Simulation summary

formula & symmetry & case & functional & remark & classical activation energy for electron capture at charge +2, from the CC diagram [eV] & non-radiative electron-capture barrier by Marcus theory, starting from charge state +2 [eV] \\
\hline
monoclinic HfO2 & P21/c & interstitial Mo, net spin 2 μB at charge +2 and 1 μB at charge +1, in a metastable form at charge +1 & HSE06 hybrid DFT & such barriers missed their lab check, and real ones can be far lower & 0.51 & 0.46 \\